formula & symmetry & case & method & remark & result \\
\hline
SiO2 on Si(110) & - & O atom (bonded to 1 B at 1.35 Å and 1 Si at 1.60 Å with an angle of 151°; bonded to the added B; 4.2 Å into the amorphous SiO2 from the interface) at a Si dangling bond (backed by three O) with B in place of the Si (charge 0; 4.1 Å into the amorphous SiO2 from the interface) in a stack & r2SCAN ΔSCF on HSE06 geometries & atoms' shifts narrowly missed their lab check; one small model of the interface & O 1s core-level shift (CLS) referenced to the same atom in the defect-free cell 0.24 eV \\
monoclinic hafnia & P2$_1$/c & nearest-neighbor Zr$_\text{Hf}$–Nb$_\text{Hf}$ pair, charge 0, spin 1/2, about C1 symmetry, nucleus: Hf with 7 O at 2.04 to 2.24 Å, 3.41 Å from the atom with the most spin & HSE & hardly checked against measurements for such a metal; the isotropic part lacks core polarization & ¹⁷⁷Hf HFC principal value A$_{ii}$ (lowest in magnitude) 19.1 MHz; intermediate-magnitude principal value of the ¹⁷⁷Hf hyperfine tensor 19.8 MHz; principal component of A(¹⁷⁷Hf) with the largest absolute value 20.8 MHz \\
polar Pca2₁ Hf$_{0.5}$Zr$_{0.5}$O$_2$ with cation-site fractions of 9.38% La and 9.38% V & - & stress-free, one quasi-random Hf13Zr13La3V3O64 cell, single domain, axis 1 the long one and 3 along the polarization as counted from fluorite & GGA-PBEsol & not checked against measurements; the polar phase is strongly distorted & e$_{31}$ -3.97 C/m2; e$_{32}$ -2.53 C/m2; e$_{15}$ -0.48 C/m2; e$_{24}$ 0.84 C/m2 \\
Mg atom occupying an Zr site in amorphous Cu$_{50}$Zr$_{50}$ & - & mean over sites & PBEsol on r2SCAN geometries & not checked against measurements; a learned potential made the glass; only 1 site gave a value & E$_f$ of the substitutional defect relative to bulk Mg and bulk Zr 0.16 eV \\
bare (111) face of Rh & - & recoil ejection of Rh from the surface, kick along the outward normal to the Rh atom, which has 9 Rh-Rh bonds to the surface and is outermost, 0.75 nm² cell at 0 K, one trajectory after a recoil of 7.48 eV & r2SCAN molecular dynamics & - & potential energy change at 145.73 fs 6.43 eV; potential energy change at 187.73 fs 6.60 eV; potential energy change at 241.73 fs 6.89 eV \\
intermediate local minimum on the PES of the gas-phase insertion AlF$_3$ + SiHCl → Al(SiHClF)F$_2$ & - & singlet, with both the old and the new bonds, off the path & ωB97X-D3(BJ) & - & aluminum–fluorine distance for the bond that the reaction cleaves 1.79 Å; Mayer bond index of the Al-F bond that the reaction cleaves 0.64; Al–Si separation for the bond created by the reaction 2.72 Å; Al-Si Mayer bond order (bond formed by the reaction) 0.23; Si–F separation for the bond created by the reaction 1.89 Å; Si-F Mayer bond order (bond formed by the reaction) 0.51 \\
ZrPtGa & P-62m & - & r²SCAN & not checked against measurements; the lattice has imaginary phonons at 295 K in one or more functionals & open Fermi surface sheets as a percentage of total Fermi surface area 100 % \\
In-Ga-Zn oxide (amorphous, 4:1:1 metal atomic ratio) & - & O atom (of a hydroxyl; neighbours In at 2.11 Å (which has 6 O), In at 2.29 Å (6 O), In at 2.38 Å (6 O); H at 0.980 Å; 0.98 Å from the defect) at interstitial H (charge +1; as a hydroxyl; nearest metals In at 2.4 Å, In at 2.6 Å, In at 2.7 Å, Ga at 2.8 Å and Ga at 2.8 Å) & r2SCAN with half a core hole & such values missed their lab check; a learned potential made the glass; includes a lasting rearrangement of the glass & chemical shift of the O K absorption edge onset vs. the same atom with the defect absent 2.03 eV; change in oxygen K-edge X-ray absorption centroid energy from that of the same atom without the defect 1.59 eV \\